Simulation summary

At the r²SCAN level, CoSn2 in Fm-3m, #225 (-0.5% biaxial strain parallel to (001)) shows a N(E) within ~0.2 eV of E_F of 0.552 states/eV per atom, an average v_F of 5.943 10⁵ m/s, an elastic strain energy of 0.585 meV atom⁻¹ and a mean in-plane normal stress in the tension-positive convention of -0.978 GPa.
At the HSE level, CsHSe3 in P21, #4 shows a formation enthalpy of -0.5 eV per atom.